First-principles data

HSEsol gives TlNaKRbF<sub>6</sub> (P-1, no. 2) a formation energy from the elements of -2.51 eV per atom.
r2SCAN predicts that VWC (Pna21) has a formation energy from the elements of -0.35 eV per atom.
r2SCAN predicts that Al<sub>6</sub>Mg<sub>4</sub>O<sub>12</sub>Te (I-43m, no. 217) has a formation energy from the elements of -3.03 eV per atom.
r2SCAN predicts that Ta<sub>3</sub>GaAg<sub>4</sub>O<sub>12</sub> (P2<sub>1</sub>/m, no. 11) has a formation energy from the elements of -1.90 eV per atom.
r²SCAN+rVV10 predicts that KSiTe (Fm-3, no. 202) has a formation energy from the elements of -0.67 eV per atom.
r²SCAN+rVV10 gives AgCsTe (Pmma, no. 51) a formation energy from the elements of -0.73 eV per atom.
r2SCAN gives Zn<sub>5</sub>Pt<sub>4</sub> (I4/mmm, no. 139) a formation energy from the elements of -0.39 eV per atom.
PBEsol gives Al<sub>2</sub>Hf<sub>7</sub>Y<sub>2</sub>Ca<sub>3</sub>Te<sub>5</sub> (I4/mmm, no. 139) a formation energy from the elements of -0.90 eV per atom.
HSE06 predicts that Sn<sub>2</sub>ZnO<sub>5</sub> (Cmcm, no. 63) has a formation energy from the elements of -1.58 eV per atom.
r2SCAN predicts that RuCr<sub>3</sub>O<sub>6</sub> (C2, no. 5) has a formation energy from the elements of -2.05 eV per atom.
r2SCAN gives TlAsO<sub>2</sub> (Ama2, no. 40) a formation energy from the elements of -1.09 eV per atom.
SCAN predicts that Cr<sub>2</sub>C<sub>6</sub>SbTe<sub>2</sub> (P-6m2, no. 187) has a formation energy from the elements of -0.09 eV per atom.
r²SCANh gives RbTl3Sr8BiNb11O40 (Pm) a formation energy from the elements of -2.85 eV per atom.
HSE06 gives BaHfP2 (R-3m) a formation energy from the elements of -1.27 eV per atom.
r2SCAN predicts that LiSc8(NH)(NH2)3F20 (P1) has a formation energy from the elements of -3.09 eV per atom.
r2SCAN predicts that Nb<sub>3</sub>ScO<sub>6</sub> (P6<sub>3</sub>/mcm, no. 193) has a formation energy from the elements of -2.95 eV per atom.